Relaxed structures from a DFT study of a CuInP2S6-type monolayer of CuYP2S6

They can include metastable forms, forms that only their symmetry keeps from distorting, and reference structures, such as a clean host or a free molecule. Many lattices were held, and may come from another functional.

A free-standing sheet (1 Cu, 2 P, 6 S and 1 Y atoms), relaxed in r2SCAN+rVV10 with the lattice free:
10
Lattice="5.3693 -3.1 0 5.3693 3.1 0 0 0 18" pbc="T T F"
S 5.218 -1.161 7.303
S 1.754 -0.838 7.303
S 3.766 2 7.303
P 0 0 7.816
Y 7.159 0 8.782
P 0 0 10.052
Cu 3.58 0 10.26
S 7.013 -2.051 10.699
S 9.009 0.899 10.699
S 5.456 1.153 10.699

A free-standing sheet (1 Cu, 2 P, 6 S and 1 Y atoms), relaxed in r2SCAN+rVV10:
10
Lattice="5.3693 -3.1 0 5.3693 3.1 0 0 0 18" pbc="T T F"
S 5.252 -1.143 7.362
S 1.754 -0.877 7.362
S 3.733 2.02 7.362
P 0 0 7.892
Cu 3.58 0 9
Y 7.159 0 9
P 0 0 10.108
S 3.733 -2.02 10.638
S 1.754 0.877 10.638
S 5.252 1.143 10.638

A free-standing sheet (1 Cu, 2 P, 6 S and 1 Y atoms), relaxed in r2SCAN+rVV10:
10
Lattice="5.3693 -3.1 0 5.3693 3.1 0 0 0 18" pbc="T T F"
S 5.218 -1.161 7.307
S 1.754 -0.838 7.305
S 3.765 2 7.306
P 0 0 7.819
Y 7.159 0.001 8.785
P 0 0 10.056
Cu 3.58 0 10.26
S 7.013 -2.052 10.701
S 9.009 0.899 10.702
S 5.456 1.153 10.702

A free-standing sheet (1 Cu, 2 P, 6 S and 1 Y atoms), relaxed in r2SCAN+rVV10 with the lattice free:
10
Lattice="5.3288 -3.0766 0 5.3288 3.0766 0 0 0 18" pbc="T T F"
S 5.208 -1.125 7.352
S 1.751 -0.871 7.352
S 3.699 1.996 7.352
P 0 0 7.889
Cu 3.553 0 9
Y 7.105 0 9
P 0 0 10.111
S 3.699 -1.996 10.648
S 1.751 0.871 10.648
S 5.208 1.125 10.648

A free-standing sheet (1 Cu, 2 P, 6 S and 1 Y atoms), relaxed in r2SCAN+rVV10:
10
Lattice="5.3693 -3.1 0 5.3693 3.1 0 0 0 18" pbc="T T F"
S 5.232 -1.159 7.336
S 1.67 -0.91 7.318
S 3.671 1.998 7.382
P 5.324 3.07 7.891
Cu 4.045 0 9
Y 7.115 0 9
P 5.324 -3.07 10.109
S 3.671 -1.998 10.618
S 1.67 0.91 10.682
S 5.232 1.159 10.664

A free-standing sheet (1 Cu, 2 P, 6 S and 1 Y atoms), relaxed in r2SCAN+rVV10:
10
Lattice="5.3693 -3.1 0 5.3693 3.1 0 0 0 18" pbc="T T F"
S 5.338 -1.184 7.304
S 1.788 -0.921 7.337
S 3.769 1.99 7.397
P 0.038 -0.008 7.89
Cu 3.165 0 9
Y 7.184 0 9
P 0.038 0.008 10.11
S 3.769 -1.99 10.603
S 1.788 0.921 10.663
S 5.338 1.184 10.696

A free-standing sheet (1 Cu, 2 P, 6 S and 1 Y atoms), relaxed in r2SCAN+rVV10 while held at one point of the path of reversal:
10
Lattice="5.3693 -3.1 0 5.3693 3.1 0 0 0 18" pbc="T T F"
S 1.669 -0.91 7.335
S 5.236 -1.158 7.35
S 3.67 2.003 7.397
P 5.324 3.071 7.906
Cu 4.048 -0.015 9.017
Y 7.116 0.001 9.018
P 5.324 -3.069 10.125
S 3.671 -1.995 10.633
S 1.668 0.911 10.7
S 5.229 1.161 10.678

A free-standing sheet (2 Cu, 4 P, 12 S and 2 Y atoms), relaxed in r2SCAN+rVV10:
20
Lattice="5.3693 -3.1 0 10.7386 6.1999 0 0 0 18" pbc="T T F"
S 5.218 -1.161 7.302
S 1.754 -0.838 7.302
S 10.587 1.939 7.302
S 3.766 2 7.302
S 7.124 2.262 7.302
S 9.135 5.1 7.302
P 0 0 7.815
P 5.369 3.1 7.815
Y 7.159 0 8.781
Y 12.528 3.1 8.781
P 0 0 10.052
P 5.369 3.1 10.052
Cu 3.58 0 10.26
Cu 8.949 3.1 10.26
S 7.013 -2.051 10.698
S 9.009 0.899 10.698
S 12.382 1.049 10.698
S 5.456 1.153 10.698
S 14.378 3.999 10.698
S 10.825 4.253 10.698

A free-standing sheet (1 Cu, 2 P, 6 S and 1 Y atoms), relaxed in r2SCAN with the lattice free:
10
Lattice="5.3999 -3.1176 0 5.3999 3.1176 0 0 0 18" pbc="T T F"
S 5.282 -1.178 7.333
S 1.738 -0.868 7.333
S 3.779 2.046 7.333
P 0 0 7.851
Y 7.2 0 8.83
P 0 0 10.089
Cu 3.6 0 10.341
S 7.049 -2.074 10.737
S 9.072 0.906 10.737
S 5.479 1.168 10.737

A free-standing sheet (1 Cu, 2 P, 6 S and 1 Y atoms), relaxed in r2SCAN:
10
Lattice="5.3999 -3.1176 0 5.3999 3.1176 0 0 0 18" pbc="T T F"
S 5.288 -1.158 7.366
S 1.753 -0.883 7.366
S 3.759 2.041 7.366
P 0 0 7.893
Cu 3.6 0 9
Y 7.2 0 9
P 0 0 10.107
S 3.759 -2.041 10.634
S 1.753 0.883 10.634
S 5.288 1.158 10.634

A free-standing sheet (1 Cu, 2 P, 6 S and 1 Y atoms), relaxed in r2SCAN:
10
Lattice="5.3999 -3.1176 0 5.3999 3.1176 0 0 0 18" pbc="T T F"
S 5.283 -1.178 7.302
S 1.737 -0.868 7.3
S 3.779 2.047 7.301
P 0 0 7.819
Y 7.2 0.001 8.798
P 0 0 10.058
Cu 3.601 0 10.311
S 7.049 -2.074 10.705
S 9.072 0.906 10.706
S 5.48 1.168 10.706

A free-standing sheet (1 Cu, 2 P, 6 S and 1 Y atoms), relaxed in r2SCAN with the lattice free:
10
Lattice="5.3551 -3.0918 0 5.3551 3.0918 0 0 0 18" pbc="T T F"
S 5.239 -1.138 7.355
S 1.75 -0.876 7.355
S 3.721 2.015 7.355
P 0 0 7.89
Cu 3.57 0 9
Y 7.14 0 9
P 0 0 10.11
S 3.721 -2.015 10.645
S 1.75 0.876 10.645
S 5.239 1.138 10.645

A free-standing sheet (1 Cu, 2 P, 6 S and 1 Y atoms), relaxed in r2SCAN:
10
Lattice="5.3999 -3.1176 0 5.3999 3.1176 0 0 0 18" pbc="T T F"
S 5.269 -1.174 7.34
S 1.658 -0.921 7.314
S 3.692 2.02 7.386
P 5.351 3.086 7.891
Cu 4.105 0 9
Y 7.157 0 9
P 5.351 -3.086 10.109
S 3.692 -2.02 10.614
S 1.658 0.921 10.686
S 5.269 1.174 10.66

A free-standing sheet (1 Cu, 2 P, 6 S and 1 Y atoms), relaxed in r2SCAN:
10
Lattice="5.3999 -3.1176 0 5.3999 3.1176 0 0 0 18" pbc="T T F"
S 5.384 -1.202 7.302
S 1.789 -0.93 7.34
S 3.796 2.015 7.399
P 0.04 -0.007 7.89
Cu 3.151 0 9
Y 7.228 0 9
P 0.04 0.007 10.11
S 3.796 -2.015 10.601
S 1.789 0.93 10.66
S 5.384 1.202 10.698

A free-standing sheet (1 Cu, 2 P, 6 S and 1 Y atoms), relaxed in r2SCAN while held at one point of the path of reversal:
10
Lattice="5.3999 -3.1176 0 5.3999 3.1176 0 0 0 18" pbc="T T F"
S 1.658 -0.921 7.331
S 5.273 -1.173 7.354
S 3.691 2.025 7.4
P 5.351 3.087 7.906
Cu 4.106 -0.016 9.017
Y 7.157 0.001 9.018
P 5.35 -3.085 10.124
S 3.692 -2.016 10.629
S 1.657 0.921 10.703
S 5.264 1.176 10.674

A free-standing sheet (2 Cu, 4 P, 12 S and 2 Y atoms), relaxed in r2SCAN:
20
Lattice="5.3999 -3.1176 0 10.7998 6.2353 0 0 0 18" pbc="T T F"
S 14.558 2.176 7.147
S 5.506 -1.127 7.234
S 12.462 5.241 7.158
S 10.72 1.896 7.348
S 9.061 -0.934 7.384
S 7.072 2.13 7.392
Cu 3.613 -0.022 7.614
P 5.381 -3.103 7.808
P 5.419 3.106 7.948
Y 12.646 3.084 8.865
Y 7.147 0.023 9.135
P 5.381 -3.107 10.052
P 5.422 3.109 10.192
Cu 8.975 3.118 10.386
S 14.508 4.071 10.608
S 10.86 4.262 10.616
S 1.682 0.879 10.652
S 9.108 0.943 10.842
S 12.471 1.088 10.766
S 5.405 1.225 10.853

A free-standing sheet (2 Cu, 4 P, 12 S and 2 Y atoms), relaxed in r2SCAN:
20
Lattice="5.3999 -3.1176 0 10.7998 6.2353 0 0 0 18" pbc="T T F"
S 5.282 -1.178 7.298
S 1.738 -0.868 7.298
S 10.682 1.939 7.298
S 3.779 2.046 7.298
S 7.138 2.25 7.298
S 9.179 5.164 7.298
P 0 0 7.816
P 5.4 3.118 7.816
Y 7.2 0 8.795
Y 12.6 3.118 8.795
P 0 0 10.055
P 5.4 3.118 10.055
Cu 3.6 0 10.306
Cu 9 3.118 10.306
S 7.049 -2.074 10.702
S 9.072 0.906 10.702
S 12.448 1.044 10.702
S 5.479 1.168 10.702
S 14.472 4.024 10.702
S 10.879 4.286 10.702

A free-standing sheet (1 Cu, 2 P, 6 S and 1 Y atoms), relaxed in PBEsol with the lattice free:
10
Lattice="5.3186 -3.0707 0 5.3186 3.0707 0 0 0 18" pbc="T T F"
S 5.12 -1.125 7.355
S 1.784 -0.801 7.355
S 3.733 1.926 7.355
P 0 0 7.857
Y 7.091 0 8.802
P 0 0 10.091
Cu 3.546 0 10.287
S 6.958 -2.003 10.74
S 8.893 0.886 10.74
S 5.424 1.117 10.74

A free-standing sheet (1 Cu, 2 P, 6 S and 1 Y atoms), relaxed in PBEsol:
10
Lattice="5.3186 -3.0707 0 5.3186 3.0707 0 0 0 18" pbc="T T F"
S 5.182 -1.105 7.368
S 1.771 -0.865 7.368
S 3.684 1.969 7.368
P 0 0 7.891
Cu 3.546 0 9
Y 7.091 0 9
P 0 0 10.109
S 3.684 -1.969 10.632
S 1.771 0.865 10.632
S 5.182 1.105 10.632

A free-standing sheet (1 Cu, 2 P, 6 S and 1 Y atoms), relaxed in PBEsol:
10
Lattice="5.3186 -3.0707 0 5.3186 3.0707 0 0 0 18" pbc="T T F"
S 5.119 -1.125 7.312
S 1.784 -0.801 7.31
S 3.733 1.926 7.311
P 0 0 7.813
Y 7.091 0.001 8.757
P 0 0 10.048
Cu 3.546 0 10.245
S 6.958 -2.003 10.696
S 8.893 0.885 10.696
S 5.424 1.117 10.696

A free-standing sheet (1 Cu, 2 P, 6 S and 1 Y atoms), relaxed in PBEsol with the lattice free:
10
Lattice="5.2829 -3.0501 0 5.2829 3.0501 0 0 0 18" pbc="T T F"
S 5.144 -1.089 7.358
S 1.767 -0.861 7.358
S 3.654 1.95 7.358
P 0 0 7.889
Cu 3.522 0 9
Y 7.044 0 9
P 0 0 10.111
S 3.654 -1.95 10.642
S 1.767 0.861 10.642
S 5.144 1.089 10.642

A free-standing sheet (1 Cu, 2 P, 6 S and 1 Y atoms), relaxed in PBEsol:
10
Lattice="5.3186 -3.0707 0 5.3186 3.0707 0 0 0 18" pbc="T T F"
S 5.173 -1.131 7.331
S 1.686 -0.905 7.32
S 3.621 1.941 7.397
P 5.276 3.035 7.891
Cu 3.995 0 9
Y 7.041 0 9
P 5.276 -3.035 10.109
S 3.621 -1.941 10.603
S 1.686 0.905 10.68
S 5.173 1.131 10.669

A free-standing sheet (1 Cu, 2 P, 6 S and 1 Y atoms), relaxed in PBEsol:
10
Lattice="5.3186 -3.0707 0 5.3186 3.0707 0 0 0 18" pbc="T T F"
S 5.275 -1.155 7.3
S 1.799 -0.919 7.332
S 3.717 1.93 7.418
P 0.04 -0.013 7.89
Cu 3.137 0 9
Y 7.114 0 9
P 0.04 0.013 10.11
S 3.717 -1.93 10.582
S 1.799 0.919 10.668
S 5.275 1.155 10.7

A free-standing sheet (1 Cu, 2 P, 6 S and 1 Y atoms), relaxed in PBEsol while held at one point of the path of reversal:
10
Lattice="5.3186 -3.0707 0 5.3186 3.0707 0 0 0 18" pbc="T T F"
S 5.177 -1.129 7.345
S 1.686 -0.904 7.337
S 3.621 1.945 7.412
P 5.275 3.037 7.906
Cu 3.999 -0.016 9.018
Y 7.041 0.001 9.018
P 5.275 -3.034 10.125
S 3.621 -1.938 10.619
S 1.684 0.906 10.699
S 5.17 1.132 10.682

A free-standing sheet (2 Cu, 4 P, 12 S and 2 Y atoms), relaxed in PBEsol:
20
Lattice="5.3186 -3.0707 0 10.6372 6.1414 0 0 0 18" pbc="T T F"
S 12.334 5.095 7.105
S 9.033 5.18 7.08
S 5.49 -1.103 7.17
S 8.883 -0.943 7.435
S 10.468 1.925 7.399
S 7.01 2.166 7.474
Cu 3.603 -0.064 7.647
P 0.028 -0.012 7.757
P 10.621 0.015 8.001
Y 12.5 2.985 8.836
Y 6.972 0.035 9.164
P 0.021 -0.007 9.999
P 10.613 0.018 10.243
Cu 8.78 3.088 10.353
S 3.689 -2.058 10.526
S 1.752 0.816 10.601
S 10.697 4.151 10.565
S 12.256 1.132 10.83
S 8.882 0.946 10.894
S 5.288 1.201 10.919

A free-standing sheet (2 Cu, 4 P, 12 S and 2 Y atoms), relaxed in PBEsol:
20
Lattice="5.3186 -3.0707 0 10.6372 6.1414 0 0 0 18" pbc="T T F"
S 5.12 -1.125 7.307
S 1.784 -0.801 7.307
S 3.733 1.926 7.307
S 10.439 1.946 7.307
S 7.103 2.27 7.307
S 9.051 4.997 7.307
P 0 0 7.809
P 5.319 3.071 7.809
Y 7.091 0 8.755
Y 12.41 3.071 8.755
P 0 0 10.044
P 5.319 3.071 10.044
Cu 3.546 0 10.24
Cu 8.864 3.071 10.24
S 6.958 -2.003 10.693
S 8.893 0.886 10.693
S 5.424 1.117 10.693
S 12.276 1.068 10.693
S 14.211 3.956 10.693
S 10.742 4.188 10.693

A free-standing sheet (1 Cu, 2 P, 6 S and 1 Y atoms), relaxed in LDA with the lattice free:
10
Lattice="5.2583 -3.0359 0 5.2583 3.0359 0 0 0 18" pbc="T T F"
S 5.01 -1.099 7.377
S 1.802 -0.753 7.377
S 3.705 1.852 7.377
P 0 0 7.865
Y 7.011 0 8.773
P 0 0 10.089
Cu 3.506 0 10.289
S 6.886 -1.96 10.725
S 8.771 0.871 10.725
S 5.376 1.089 10.725

A free-standing sheet (1 Cu, 2 P, 6 S and 1 Y atoms), relaxed in LDA:
10
Lattice="5.2583 -3.0359 0 5.2583 3.0359 0 0 0 18" pbc="T T F"
S 5.108 -1.077 7.379
S 1.771 -0.849 7.379
S 3.637 1.927 7.379
P 0 0 7.894
Cu 3.506 0 9
Y 7.011 0 9
P 0 0 10.106
S 3.637 -1.927 10.621
S 1.771 0.849 10.621
S 5.108 1.077 10.621

A free-standing sheet (1 Cu, 2 P, 6 S and 1 Y atoms), relaxed in LDA:
10
Lattice="5.2583 -3.0359 0 5.2583 3.0359 0 0 0 18" pbc="T T F"
S 5.008 -1.098 7.333
S 1.8 -0.754 7.326
S 3.703 1.852 7.33
P 5.257 3.036 7.818
Y 7.011 0.002 8.726
P 0.001 0 10.041
Cu 3.508 -0.001 10.241
S 6.887 -1.961 10.675
S 8.772 0.871 10.678
S 5.377 1.089 10.679

A free-standing sheet (1 Cu, 2 P, 6 S and 1 Y atoms), relaxed in LDA with the lattice free:
10
Lattice="5.2314 -3.0204 0 5.2314 3.0204 0 0 0 18" pbc="T T F"
S 5.081 -1.066 7.37
S 1.768 -0.847 7.37
S 3.614 1.913 7.37
P 0 0 7.892
Cu 3.488 0 9
Y 6.975 0 9
P 0 0 10.108
S 3.614 -1.913 10.63
S 1.768 0.847 10.63
S 5.081 1.066 10.63

A free-standing sheet (1 Cu, 2 P, 6 S and 1 Y atoms), relaxed in LDA:
10
Lattice="5.2583 -3.0359 0 5.2583 3.0359 0 0 0 18" pbc="T T F"
S 5.101 -1.105 7.339
S 1.699 -0.883 7.338
S 3.579 1.898 7.411
P 5.22 3.002 7.894
Cu 3.914 0 9
Y 6.956 0 9
P 5.22 -3.002 10.106
S 3.579 -1.898 10.589
S 1.699 0.883 10.662
S 5.101 1.105 10.661

A free-standing sheet (1 Cu, 2 P, 6 S and 1 Y atoms), relaxed in LDA:
10
Lattice="5.2583 -3.0359 0 5.2583 3.0359 0 0 0 18" pbc="T T F"
S 5.19 -1.123 7.318
S 1.795 -0.9 7.343
S 3.668 1.884 7.428
P 0.036 -0.013 7.894
Cu 3.138 0 9
Y 7.033 0 9
P 0.036 0.013 10.106
S 3.668 -1.884 10.572
S 1.795 0.9 10.657
S 5.19 1.123 10.682

A free-standing sheet (1 Cu, 2 P, 6 S and 1 Y atoms), relaxed in LDA while held at one point of the path of reversal:
10
Lattice="5.2583 -3.0359 0 5.2583 3.0359 0 0 0 18" pbc="T T F"
S 5.104 -1.104 7.353
S 1.699 -0.882 7.355
S 3.578 1.901 7.426
P 5.22 3.003 7.91
Cu 3.92 -0.015 9.017
Y 6.956 0.002 9.017
P 5.219 -3 10.122
S 3.577 -1.895 10.606
S 1.695 0.886 10.682
S 5.097 1.106 10.674

A free-standing sheet (2 Cu, 4 P, 12 S and 2 Y atoms), relaxed in LDA:
20
Lattice="5.2583 -3.0359 0 10.5166 6.0717 0 0 0 18" pbc="T T F"
S 9.039 5.194 6.846
S 5.619 -1.061 7.037
S 12.356 4.968 7.007
S 10.231 1.826 7.438
P 0.188 -0.002 7.539
S 3.625 1.842 7.827
S 7.126 2.351 7.911
Cu 3.715 -0.412 8.096
P 10.473 0.011 8.25
Y 12.409 2.824 8.692
Y 6.757 0.015 9.308
P 10.549 6.039 9.75
Cu 8.303 3.013 9.905
S 3.732 -1.76 10.089
S 10.299 4.06 10.173
P 10.421 0.162 10.46
S 1.725 0.665 10.561
S 8.641 1.042 10.993
S 12.046 1.3 10.963
S 5.237 1.317 11.154

A free-standing sheet (2 Cu, 4 P, 12 S and 2 Y atoms), relaxed in LDA:
20
Lattice="5.2583 -3.0359 0 10.5166 6.0717 0 0 0 18" pbc="T T F"
S 5.01 -1.099 7.326
S 1.802 -0.753 7.326
S 3.705 1.852 7.326
S 10.268 1.937 7.326
S 7.06 2.282 7.326
S 8.963 4.888 7.326
P 0 0 7.814
P 5.258 3.036 7.814
Y 7.011 0 8.722
Y 12.269 3.036 8.722
P 0 0 10.038
P 5.258 3.036 10.038
Cu 3.506 0 10.238
Cu 8.764 3.036 10.238
S 6.886 -1.96 10.674
S 8.771 0.871 10.674
S 5.376 1.089 10.674
S 12.144 1.076 10.674
S 14.03 3.907 10.674
S 10.634 4.125 10.674
